{"formula": "amorphous HfO2 film surface with an areal OH density of 6.7/nm²", "case": "reaction [C8H17O3P]* + HfCl4 → Cl* + [C8H17O3P]HfCl3* at a full inhibitor layer of octylphosphonic acid (bound by OctPO3H2 + OH* → PC8H17O3* + H* + H2O; 5.0 per nm²), 1.19 nm² cell, gas at 10 Pa", "xc": "transition-state theory on HSE06-D3(BJ)//r²SCAN+rVV10", "remark": "not checked against measurements; one patch of a glass that a learned potential made; the product can fall back, so it assumes a further step that takes 1 s; the reference layer relaxed to a lower form; the top may be a constrained point on the way into the layer; with estimated vibrations", "log10 of the site-normalised net rate (s⁻¹) at 150 °C, parallel reactions not considered": -19.9, "log10 of the site-normalised net rate (s⁻¹) at 250 °C, parallel reactions not considered": -18.8, "log10 of the site-normalised net rate (s⁻¹) at 350 °C, parallel reactions not considered": -18.1}